First-principles data

Calculations on HgGa₄P₄Te (R3m) with DFT (r2SCAN) yield a volume of 22.6 Å³/atom. With GW (G₀W₀@r2SCAN), we obtain for CsK₂BiF₆ (R3) (under an applied pressure of 6 GPa) a calculated smallest direct gap of 7.794 eV. With hybrid DFT (HSE06), we obtain for NbV₂SiC₄ (P3m1) (remark: without LO-TO splitting) a top optical phonon of 766 cm-1. With hybrid DFT (HSE06), we obtain for Rb₃InI₄ (Cmmm) a calculated band gap of 3.73 eV. With AM05, we obtain for YAgOS (R-3m) a volume of 16.9 Å³/atom. With PET-OMat-S+D3(BJ) (machine-learned potential), we obtain for GaAl₃AsSb₃ (R3m) (+3% strain along the [1-100] axis, no transverse cell relaxation) an energy relative to the unstrained cell of 7.536 meV/atom and a uniaxial stress, positive in tension of 2.877 GPa. With AM05, we obtain for 9R perovskite BaSiO₃ (-3% axial strain in the [1-100] direction) an energy relative to the unstrained cell of 8.889 meV/atom and a uniaxial stress, positive in tension of -8.144 GPa. Calculations on InGa2P3 (I-4m2) with GFN1-xTB (tight binding) yield a volume of 23.4 Å³/atom.